formula	space group	case	functional	remark	specific surface energy [J/m^2]
Cu₃Ag₅	#12	(100) facet, 9.0 Å thick layer	HSE06 hybrid DFT	doubtful: it includes the strain energy of another functional's geometry	1.06
Pd₂Se₃	#167	(0001) facet, 10.9 Å thick layer	OFR2	doubtful: it includes the strain energy of another functional's geometry	0.21
Zr4AuAg	P4/mmm	(110) surface, 4.6 Å film	r2SCAN+D3(BJ)	-	1.99
SnPt₂Sr₂	#15	(010) facet, 8.9 Å thick layer	DFT (PBEsol)	-	1.03
SnIr₂LaSb	#129	(100) facet, 8.8 Å thick layer	MACE-MPA-0 (machine-learned potential)	-	0.87
Zn₂PbCs₂S₄	#12	(010) facet, 4.0 Å thick layer	HSE06 hybrid DFT	-	0.24
Rb₂Se₅	#12	(010) facet, 17.0 Å thick layer	DFT (PBEsol)	-	0.26
PbHgO₃	#148	(112̄0) facet, 5.8 Å thick layer	HSE06 hybrid DFT	doubtful: it includes the strain energy of another functional's geometry	0.45